With MACE-MPA-0 (machine-learned potential), we obtain for Pb2ZnSTe2 [#156] a cell volume per atom of 35.8 A^3/atom.
With PET-OMAD-S (machine-learned potential), we obtain for In2GaN2As [P3m1] (-1% uniaxial strain along [0001]) a cell volume per atom of 17.5 A^3/atom.
With PET-OMat-S (machine-learned potential), we obtain for ZrGeSiO6 [#3] (at 10 GPa) a cell volume per atom of 16.6 A^3/atom.
Calculations on W3MoS7Se [#156] (-1.5% uniaxial strain along [1-100]) with PBE+D3(BJ) yield a cell volume per atom of 17.5 A^3/atom.
With SevenNet-0 (machine-learned potential), we obtain for InGa3O6 [#8] a cell volume per atom of 11.9 A^3/atom.
Calculations on BaAl4 [I4/mmm] with r²SCAN yield a cell volume per atom of 23.7 A^3/atom.
With r2SCAN+rVV10, we obtain for Ca2P [R-3m] a cell volume per atom of 34.7 A^3/atom.
With MEAM (force field), we obtain for MnCoNi2 [#25] (-1.5% biaxial strain in the (001) plane) a cell volume per atom of 11.1 A^3/atom.
With PBEsol, we obtain for InGaSTe [Fmmm] a cell volume per atom of 25.4 A^3/atom.
With r²SCAN, we obtain for In2AlN3 [#44] a cell volume per atom of 13.7 A^3/atom.
Calculations on RuNbO4 [Cmmm] (at 15 GPa) with PET-OMat-S (machine-learned potential) yield a cell volume per atom of 10.9 A^3/atom.
With PBE, we obtain for Sc3Co2Si3 [Cmcm] a cell volume per atom of 15.7 A^3/atom.